First-principles data

Formula & Symmetry & Method & Result \\
\hline
GaIr$_{6}$Ti$_{5}$ & No. 71 & r²SCAN & average Bader volume per Ti atom 8.9 Å^3; average Bader volume per Ir atom 20.2 Å^3; average Bader volume per Ga atom 10.6 Å^3 \\
Mg2CoSi2 & C2/m & r²SCAN & average Bader volume per Mg atom 6.1 Å^3; average Bader volume per Co atom 17.3 Å^3; average Bader volume per Si atom 24.1 Å^3 \\